Simulation summary

- hydrogen interstitial in low-density a-InGaZnO4 with a density of 4.75 g cm⁻³, 168-atom sample no. 3: r²SCAN + transition-state theory (remark: a learned potential made the glass; the activation energy is too high, to judge by measurements) log10 D_eff [cm²/s] (T = 100 °C, E_F = CBM, trapping at q = -1) -21.3, log10 D_eff [cm²/s] (T = 200 °C, E_F = CBM, trapping at q = -1) -17.1, log10 D_eff [cm²/s] (T = 300 °C, E_F = CBM, trapping at q = -1) -14.4